Computed values

amorphous form of Ga2O3, O atom (bonded to 3 Ga; 3.41 Å from the defect) at interstitial H (charge -1; as a hydroxyl; nearest metals Ga at 2.5 Å, Ga at 2.5 Å, Ga at 2.7 Å, Ga at 2.9 Å and Ga at 3.1 Å) by HSE06 on r²SCAN geometries (remark: such values missed their lab check; a learned potential made the glass; metals trap two of the electrons) -> NQCC C_Q for ¹⁷O 5.45 MHz
polar orthorhombic (Pca21) HfO2 with Gd on 12.5% of the cation sites and F on 6.25% of the anion sites, stress-free, one quasi-random Hf28Gd4O60F4 cell by HSE06 (remark: not checked against measurements) -> unit-cell parameter a 5.284 Å, unit-cell edge b 5.092 Å, c-axis length 5.131 Å
Mn single adatom on one-layer WSe2, 3% biaxial stretch by rev-vdW-DF2 (remark: the same calculation in r2SCAN+rVV10 missed its lab check on barriers; a closer site of lower spin may have been missed) -> adatom migration barrier for hopping in the most favorable direction 0.147 eV
hydroxylated (0001) surface of α-Al2O3 with a bridging OH density of 15.3 nm⁻², Al atom (in C4H10AlO2; bonded to 2 O, and to 3 O of the surface) of the adsorbed product of the step O-AlMe(OiPr)* + H2O2 → O-Al(OMe)(OiPr)* + H2O (earlier: AlMe2(OiPr) monomer binds at O-H and loses Me as CH4), areal coverage of 0.73 per square nanometer by HSE06 ΔSCF on r²SCAN+rVV10 geometries (remark: not checked against measurements; the product may have lower forms) -> shift in aluminum 2p3/2 binding energy from that of aluminum bonded to O and 2 C in dimethylaluminium isopropoxide vapour -1.84 eV
hydroxylated bixbyite Y2O3(111) surface with 3.1 bridging OH groups per nm², surface Y atom (bonded to 5 O, and to Cl of the adsorbate; 1.5 Å below the adsorbate-free surface's top heavy atom; one of 3 alike) beside reacted SiMe3Cl (split into C3H9Si (on O) and Cl (on Y)), areal coverage of 0.52 per square nanometer by r²SCAN on r²SCAN+rVV10 geometries (remark: other products may be lower) -> Bader charge on Y in the ground state 2.21 e, q_Bader(Y) with the core hole (hole charge included) 2.51 e, spread of the Y 3d5/2 initial-state shifts across like atoms (highest minus lowest) 0.06 eV
monoclinic HfO2, complex of silicon at the hafnium position and niobium at the hafnium position (Si_Hf–Nb_Hf), charge -1, spin 1, about C1 symmetry, nucleus: Hf with 7 O at 2.05 to 2.27 Å, 3.46 Å from the atom with the most spin by HSE06 (remark: hardly checked against measurements for such a metal; the isotropic part lacks core polarization) -> isotropic hyperfine coupling constant of ¹⁷⁷Hf 5.29 MHz, axial part (A∥ − A_iso)/2 of the ¹⁷⁷Hf hyperfine tensor -0.15 MHz
amorphous In-Ga-Zn oxide (In:Ga:Zn = 1:2:1), O atom (bonded to 3 Ga and 1 Zn; to 2 Ga and 1 Zn without the defect; 2.38 Å from the defect) at interstitial H (charge -1; as H on metal; nearest metals Ga at 1.6 Å, Zn at 2.1 Å, In at 2.8 Å, Zn at 3.0 Å and Zn at 3.2 Å) by LAK on r²SCAN geometries (remark: such values missed their lab check; a learned potential made the glass; usually not the lowest form at this charge) -> NQCC C_Q for ¹⁷O 2.14 MHz
α-PdCl2(110), reaction Pd(hfac)* + Cl* + Hhfac(g) → Pd(hfac)2* + HCl(g) at a top Pd atom (originally bonded to 4 Cl), 1.55 nm² surface cell by RPBE//r²SCAN+rVV10 (remark: not checked against measurements; a state may be metastable) -> ligand uptake energy (negative = exothermic) 1.53 eV
aqueous conversion of [MoO2(C2HO4)2(C2O4)]²⁻ (distorted octahedral, singlet, ligand bound by 4 carboxyl O, protonated at carboxyl O ×2) to [MoO(C2O4)3]²⁻ (pentagonal bipyramidal, singlet, ligand bound by 6 carboxyl O), balanced by liquid water; ligand, in any protonation state: oxalate by ωB97M-V/SMD//B3LYP-D4 with no outer waters (remark: not checked against measurements) -> standard Gibbs energy change at 25 °C 16.2 kJ/mol
RuAl(110)/FE-Hf0.5Zr0.5O2(001) (Pca2_1)/RuAl(110) junction at zero bias (short circuit), thickness 8 cation planes, ordered alloy, CsCl-structured RuAl at the film's in-plane lattice, abrupt single-domain model, polarization from the cubic fluorite reference, 1/2 H per outermost cation added at the top interface, P pointing up, toward the top interface by spin-polarized r²SCAN+rVV10 on geometries relaxed without spin (remark: not checked against measurements; includes any change in the interface's reconstruction) -> ΔE relative to the stoichiometric interface, H2 reference at 0 K, uncorrected -0.59 eV per H added
bare TiN(100), C atom (bonded to 2 H, N and C; C-N 1.48 Å, C-C 1.52 Å; one of 3 alike) of intact adsorbed Hf(NEtMe)4, coverage 0.56 per nm² by r²SCAN ΔSCF on r²SCAN+rVV10 geometries (remark: its lab check passed, but had no case like this; the hole is probably overscreened in this small cell) -> BE(C 1s) relative to the Fermi edge with single-line experimental calibration 286.75 eV
cubic Al3 Sc1 (space group Pm-3m), hafnium atoms randomly occupying scandium lattice sites, concentration 48% on the scandium sublattice, 12.0 per 100 sites overall by r²SCAN on PBEsol geometries -> electronic density of states at the Fermi energy, N(EF) 0.28 states/(eV atom)